Task: estimate the PBE+D3(BJ) result for copper gallium telluride (CuGaTe2) in P4/mmm.
Answer: density of electronic states g(E) within roughly 0.2 eV on either side of the Fermi level 0.455 states/eV per atom and average Fermi velocity 7.831 10⁵ m/s

Q: What does GGA-PBEsol give for TiTaCr2N4 in P2/m (under 2.5 GPa pressure)?
A: The density of electronic states g(E) within roughly 0.2 eV on either side of the Fermi level is 0.399 states/eV per atom, the electron spin polarization in an energy window around EF is -21.85 % and the largest atomic spin magnetic moment is 2.011 μB.